| crystal | system | theory | remark | spin moment of the ferromagnetic slab after coating minus that before [μB per molecule] |
|---|---|---|---|---|
| clean Co(0001) | ordered monolayer of the carboxylic acid C9H18O2 (R-COOH → RCOO* + ½ H2, R = octyl), 5.44 molecules per nm², 2 per cell | r2SCAN+rVV10 on rev-vdW-DF2 geometries | not checked against measurements; uncertain by about 0.2 μB | 0.2 |